Calculated properties

the MgCdZnTe3(010) surface (Imm2, No. 44) (8.9 Å film) was studied in r2SCAN+D3(BJ)+SOC (remark: doubtful: it includes the strain energy of another functional's geometry), where its surface energy equals 0.4 J/m2. Within rVV10, a neutral S vacancy (site 2 of 9) in Hf4VS9Te (P3m1) (45-atom cell) is found to have a mean outward shift of the defect site's first shell of neighbours of 0.301 Å and a largest shift of a host atom of 0.324 Å. Within PBEsol, the (010) surface of Hf6VZn5 (Cmmm) (20.8 Å film) is found to have a mean distance to the nearest neighbour of 2.757 Å, a distance between the film's outermost nuclei of 18.55 Å and a shortest distance between two atoms of 2.591 Å. the BaAgCuSb2(100) surface (P4/nmm, No. 129) (7.1 Å film) was studied in HISS, where its density of states within about 0.2 eV of the Fermi level equals 0.362 states/eV per atom. Ag2CrGaF8 (Cmmm, No. 65) was studied in r2SCAN, where its magnetic moment equals 0.2 μB/atom. the RhNbO4(110) surface (I4_1md, No. 109) (11.9 Å film) was studied in r2SCAN, where its surface energy equals 1.4 J/m2. Within sX-LDA, the LiTlSe2(110) surface (I-42d, No. 122) (8.4 Å film) is found to have an electron affinity of 4.8 eV. Within HSEsol, the (100) surface of NiIn3 (P42/mnm) (6.8 Å film) is found to have a theoretical band gap of 0.0 eV. Within r2SCAN, Mg3Au2In2Ge2 (Cm, No. 8) (remark: doubtful: it includes the strain energy of another functional's geometry) is found to have an energy of mixing from Mg3Au2Ge4 and Mg3Au2In4 in the C2/m structure of -5.377 meV/atom. Within HSE06, LaCoAs2 (P4/nmm) is found to have a theoretical band gap of 0.0 eV. Within PBEsol, P substituting for C in TlBC4N4 (C2/c) (1 in 16) (remark: doubtful: it relaxed to a cell whose proportions differ from the given one's by over 8%) is found to have a substitution energy of 1.7 eV. Fe at the Sn position in tetragonal SnO (1 in 16) was studied in LDA (remark: doubtful: it includes the strain energy of another functional's geometry), where its substitution energy equals 2.0 eV. Ir8Mg5CdSi2 (Amm2, No. 38) was studied in PBEsol, where its formation energy equals -0.4 eV/atom. BaCaAuO2Cl (P2/m, No. 10) was studied in r2SCAN, where its volume equals 22 Å³/atom. the CaAuInGa(100) surface (C2/m, No. 12) (5.2 Å film) was studied in BEEF-vdW, where its density of states within about 0.2 eV of the Fermi level equals 0.620 states/eV per atom. Within r2SCAN, CoIr2Ni3GeSi5 (Pmm2) is found to have a volume of 12 Å³/atom. A slab model of the (001) surface of ZnWO4 (about 8 Å thick ({101} on the underlying tetragonal axes), with S for the outermost O) was studied in r2SCAN, where its ionization potential equals 6.9 eV. the Sc3BiTe2(100) surface (I4/mmm, No. 139) (8.3 Å film) was studied in r2SCAN, where its work function equals 3.6 eV. Within PBEsol, CuAl5 (P-3m1, No. 164) is found to have a density of states within about 0.4 eV of the Fermi level of 0.397 states/eV per atom. Ge3SeS2 (Ima2) was studied in r2SCAN+rVV10, where its mean distance from Se to its 3 nearest neighbours equals 2.614 Å. Within HSE06, the HfZrCSi(110) surface (P4/mmm, No. 123) (5.0 Å film) is found to have a work function of 4.9 eV. Within PET-OMat-S (machine-learned potential), Mn2FePtNi4Pd4 (P1, No. 1) is found to have a volume of 13 Å³/atom. Within PET-OMat-S (machine-learned potential), a neutral W vacancy (site 2 of 2) in W4Mo3 (C2/m) (28-atom cell, Mo-rich) is found to have a formation energy of 3.2 eV. the SrAuP(100) surface (I4_1md, No. 109) (6.4 Å film) was studied in SG4, where its work function equals 3.4 eV. Within PBEsol, Hf substituting for Sr in SrCu2O3 (Cmmm) (1 in 6) is found to have a density of states within about 0.4 eV of the Fermi level of 0.326 states/eV per atom. Se at the F position in SrCuSF (P4/nmm, No. 129) (1 in 8) was studied in SevenNet-l3i5 (machine-learned potential), where its substitution energy equals 6.3 eV. Within rVV10, a neutral Hf-on-Nb antisite in HfNbTe4 (P-3m1) (24-atom cell, from the pure elements) is found to have a formation energy of -1.1 eV. Within r2SCAN+rVV10, Sn substituting for Ga in Y4GaTeSe2 (P2/m) (1 in 4) is found to have a density of states within about 0.4 eV of the Fermi level of 0.342 states/eV per atom. A sheet of AgInP2Se6 (P-31c) (2 layers) was studied in mBEEF, where its electron affinity equals 4.5 eV. Ag substituting for Ni in CuAl2-type Ta2Ni (I4/mcm) (1 in 8) was studied in r2SCAN, where its lattice constant a equals 6.241 Å, its lattice constant c equals 4.859 Å, its mean distance from the doped site to its 10 nearest neighbours equals 2.676 Å and its change in volume per atom equals 2.034 %. Na5AuBrCl3 (Cm) was studied in SOGGA (remark: doubtful), where its hole mass (harmonic mean over directions) equals 1.059 m_e. Within PBEsol, Ga substituting for Al in ScCr2AlS6 (R3) (1 in 4) is found to have a theoretical widest gap near the Fermi level of 0.544 eV and a theoretical gap between filled and empty levels of 0.544 eV.